Q: What does DFT-r2SCAN give for the a-ZrO2/largely disordered Lu3W interface, interfacial oxygen 4.5 nm⁻² (remark: a learned potential made the glass; this method failed its lab check)?
A: The effective work function is 3.374 eV.

Q: What does HSE06+SOC give for Al0.8125Ga0.1875As0.75P0.25/Al0.8125Ga0.1875As on AlP(001)?
A: The conduction band lineup (Al0.8125Ga0.1875As measured from Al0.8125Ga0.1875As0.75P0.25) is 0.058 eV, the valence band lineup (Al0.8125Ga0.1875As0.75P0.25 measured from Al0.8125Ga0.1875As) is -0.139 eV, the computed bandgap of Al0.8125Ga0.1875As0.75P0.25 is 1.744 eV and the computed bandgap of Al0.8125Ga0.1875As is 1.663 eV.

Q: What does r²SCAN+rVV10 with HSE06 band edges give for rhombohedral KNdS2 (10-14) deposited on tetragonal CdSnAs2 (110) (remark: 4f levels left out)?
A: The valence band lineup (KNdS2 measured from CdSnAs2) is -1.24 eV and the conduction band lineup (KNdS2 measured from CdSnAs2) is 1.64 eV.

Task: estimate the r²SCAN+rVV10 result for Ag (001) bonded to SiO2 (100) (rutile structure).
Answer: interfacial distance 2.70 Å

Task: estimate the r²SCAN+rVV10 with HSE06 band edges result for Cd (0001) bonded to LiCl (001) (rock salt type).
Answer: Schottky barrier height for electrons 3.55 eV

Task: estimate the r²SCAN+rVV10 result for rhombohedral Ti5Al2C3 (0001)/orthorhombic FeSe2 (010) (remark: this method failed a lab check: work of separation).
Answer: work of separation 3.08 J m⁻²

Task: estimate the r²SCAN+rVV10 result for cubic Sr3SnO (100)/B1 NaI (100).
Answer: shortest nearest-neighbour distance across the interface 3.22 Å and interface dipole Δ 0.14 eV

Task: estimate the r²SCAN+rVV10 with HSE06 band edges result for Cu (111) bonded to TiO2 (001) (brookite structure).
Answer: Schottky barrier height for electrons 0.61 eV

Q: What does r²SCAN+rVV10 give for the single-layer SnO/Au (100) interface?
A: The ideal work of separation (unrelaxed) is 1.250 J m⁻², the interlayer distance is 2.30 Å, the work function Φ of the contact is 5.114 eV and the vacuum level with the sheet relative to that without it is -1.323 eV.

Q: What does r²SCAN+rVV10 with HSE06 band edges give for trigonal Mg3Nb6O11 (11-20) deposited on zinc-blende ZnTe (110)?
A: The valence band lineup (Mg3Nb6O11 measured from ZnTe) is 0.68 eV and the conduction band lineup (Mg3Nb6O11 measured from ZnTe) is -0.17 eV.

Task: estimate the DFT-r2SCAN result for crystalline Zr3Nb on amorphous HfSiO4 (remark: a learned potential made the glass).
Answer: work function of the metal surface exposed by separating the interface 3.856 eV and work of separation W_sep without relaxation 3.053 J m⁻²

Q: What does r²SCAN+rVV10 give for tetragonal ZnSnAs2 (110)/tetragonal AlGaAs2 (100) [zincblende (110)]?
A: The work of separation is 1.78 J m⁻², the smallest atom-to-atom distance between the two slabs is 2.43 Å and the interface dipole Δ is 0.02 eV.

Task: estimate the r²SCAN+rVV10 result for orthorhombic Si2CN4 (100)/fcc Pd (111) (remark: this method missed its lab check).
Answer: bulk-crystal DC dielectric constant of the film material in the thickness direction 5.17 and clamped-ion bulk permittivity of the film material in the film thickness direction 2.85

Q: What does DFT-r2SCAN give for crystalline W3Hf on amorphous Al2O3 with 2 O/nm² between them (remark: a learned potential made the glass; this method failed its lab check)?
A: The effective work function is 3.910 eV.

Q: What does r²SCAN+rVV10 give for orthorhombic Ca2Si (001)/tetragonal SrWO4 (112)?
A: The work of separation is 1.13 J m⁻², the shortest nearest-neighbour distance across the interface is 2.25 Å and the interface dipole Δ is -0.10 eV.

Task: estimate the r²SCAN+rVV10 with HSE06 band edges result for hexagonal InN (0001)A deposited on rhombohedral RbSmS2 (0001) (remark: 4f levels left out).
Answer: valence band lineup (InN measured from RbSmS2) -1.20 eV and conduction band lineup (InN measured from RbSmS2) -3.60 eV

Task: estimate the DFT-r2SCAN result for YSi on InGaAs2(110).
Answer: γ_int -0.58 J m⁻²

Task: estimate the r²SCAN+rVV10 result for fcc Ni (110)/tetragonal AlInAs2 (100) [zincblende (110)] (remark: this method failed a lab check: work of separation).
Answer: work of separation 3.11 J m⁻²

Task: estimate the r²SCAN+rVV10 result for cubic VH2 (111)/hexagonal ZnS (0001)A.
Answer: shortest nearest-neighbour distance across the interface 2.21 Å and interface dipole Δ -0.40 eV

Q: What does dielectric-dependent PBE0 give for an a-Al0.6Er0.4O1.5 gate dielectric on GaN (remark: a learned potential made the glass; 4f levels left out)?
A: The computed band-gap energy of the gate insulator is 6.543 eV.

Q: What does r²SCAN+rVV10 give for CsCl-type LiTl (110)/cubic La2Hf2O7 (110) (remark: this method failed a lab check: work of separation)?
A: The work of separation is 0.75 J m⁻².

Q: What does r²SCAN+rVV10 with HSE06 band edges give for Immm Sr2PdO3(001) on I4/mcm RbN3(112)?
A: The valence band lineup (Sr2PdO3 measured from RbN3) is 1.54 eV and the conduction band lineup (Sr2PdO3 measured from RbN3) is -1.99 eV.

Task: estimate the r²SCAN+rVV10 result for Ni(111) on Ga2O3(010) (β-gallia structure).
Answer: interfacial distance 1.79 Å

Q: What does r²SCAN with HSE06 band edges give for Gd on GaP(110) (remark: this method failed a lab check: a barrier's change between two contacts on one III–V crystal; this method failed a lab check: a barrier's change between two nitrides or other such compounds on Si or Ge; 4f levels left out)?
A: The Schottky barrier height for electrons is 0.99 eV and the Schottky barrier height for holes is 1.25 eV.

Q: What does r²SCAN+rVV10 give for cubic CoAl (110)/hexagonal CaAgAs (10-10)?
A: The shortest nearest-neighbour distance across the interface is 2.39 Å and the interface dipole Δ is 1.36 eV.

Task: estimate the DFT-r2SCAN result for Al in place of Ge at the interface of NiGe(001) on Ge(001) (1.03×10¹⁴ per cm²) (remark: the Fermi level reaches a band edge; an idealized interface; this method failed its lab check).
Answer: Φ_Bn 0.38 eV and SBH for holes -0.03 eV

Q: What does DFT-r2SCAN give for CdS (10-10) contacted by TiCr2?
A: The γ_int is 0.00 J m⁻².

Task: estimate the r²SCAN+rVV10 result for F-43m GaN(110) on Pna21 BeSiN2(010).
Answer: work of separation 1.83 J m⁻², shortest nearest-neighbour distance across the interface 1.80 Å and interface dipole Δ 0.03 eV

Q: What does r²SCAN+rVV10 give for orthorhombic W2C (101)/trigonal La2O2S (0001) (remark: this method failed a lab check: work of separation)?
A: The work of separation is 2.07 J m⁻².

Task: estimate the r²SCAN+rVV10 result for Fm-3m La(111) on P21/c Ba3P14(010) (remark: this method failed a lab check: work of separation).
Answer: work of separation 2.80 J m⁻²

Task: estimate the r²SCAN+rVV10 with HSE06 band edges result for Pm-3m PrMg(110) on Pnma GeSe(001) (remark: this method failed a lab check: a barrier's change between two metals on one substrate; 4f levels left out).
Answer: Schottky barrier height for electrons 0.84 eV and Schottky barrier height for holes 0.49 eV

Q: What does r²SCAN+rVV10 give for Ta (110) bonded to Si-ended W5Si3 (110) (W5Si3 type) (remark: this method failed its lab check)?
A: The work of separation is 4.53 J m⁻², the interfacial work of adhesion (bounded above by 2γ of the metal) is 4.53 J m⁻² and the wetting angle θ is 54 degrees.